DFT results

r2SCAN on r2SCAN+rVV10 geometries run on freestanding ZnO thin film with (100) surfaces and 8 cation layers derived from the Fm-3m rocksalt structure, double-sided adsorption, 2 H2O per side per (2×2) cell of 36 Å² (remark: not checked against measurements) finished: E − E(bulk P63mc wurtzite + free H2O) at 0 K = 236.6 meV per cation, ΔE_parent−wz with bulk wurtzite (P63mc) as reference = 203.3 meV per cation
one-shot HSE06 on r2SCAN+rVV10 orbitals and geometries run on freestanding GaN thin film with (100) surfaces and 8 cation layers derived from the Fm-3m rocksalt structure, double-sided adsorption, 2 H2O per side per (2×2) cell of 36 Å² (remark: not checked against measurements; it may have no barrier to the lower form; only metastable) finished: E − E(bulk P63mc wurtzite + free H2O) at 0 K = 784.7 meV per cation